First-principles data

Interstitial Os in diamond cubic Si (Fd-3m) (charge -1, spin 1/2, about D2d symmetry, nucleus: Si with 4 Si at 2.35 to 2.38 Å and 1 Os at 2.70 Å, 2.7 Å from the atom with the most spin, mean of 4 alike) was studied in HSE06 (remark: rough, as it's sensitive to the k-mesh; the isotropic part lacks core polarization), where its Fermi-contact hyperfine coupling a for silicon-29 equals 10.2 MHz and its ²⁹Si anisotropic HFCC A_aniso (A∥ = A_iso + 2A_aniso) equals 0.32 MHz.